formula, symmetry, system, experiment, method, calculated band gap [eV]
InGa3Al2P2As4, P1, -, -, GGA-PBEsol, 1.0
AlSb, F-43m, +1% biaxial strain in the (111) plane, unstrained AlSb (F-43m): band gap = 1.62 eV (300 K), HSEsol, 1.6
Mg3Pt4Zn, I4/mmm, -, -, HSE12s, 0.0
Co2Ga2Ge, P-3m1, -, -, HSE12, 0.0
Zr2TiCu, P4/mmm, -, -, PBEsol+DMFT, 0.0
AlIn3Ge2S2, C2, on the lattice of AlIn3Si2S2, -, HSE06 hybrid DFT, 1.1
AuZn4, I4/mmm, -, -, MS-B86bl, 0.0
CsK2AsO4, I-42m, -, -, HISS+SOC, 6.2
GdAsO4, I41/amd, -, -, HSE06 hybrid DFT, 6.1
Ca2MgPAs, Cmc21, biaxially strained by +2.4% in the (010) plane, -, DD-PBE0, 1.9
TiRuIrSn, I-4m2, -, -, HSE06 hybrid DFT, 0.0
Sr2MgZnN, P4/mmm, -, -, HSE06 hybrid DFT, 0.0
wurtzite ZnS, P63mc, +1.2% uniaxial deformation along [11-20], "unstrained ZnS (2H, P63mc): band gap = 3.91 eV (2 K, gap at Gamma)", HSE06 hybrid DFT, 3.3
ZnHg3SeTe3, R3m, -, -, revTPSS, 0.0
ordered Rb0.5Li0.5Br, Immm, -, -, vdW-DF2, 3.9
NbVO5, Pmn21, "biaxially strained by +2.4% in the (001) plane, cell otherwise fixed", -, HSE06 hybrid DFT, 3.3